First-principles data

triclinic CuMoC2O4NH5 [#2] by r²SCAN → convex hull distance ΔE_hull 150 meV atom⁻¹, cohesive energy per atom 4.57 eV per atom, D_calc 2.90 g/cc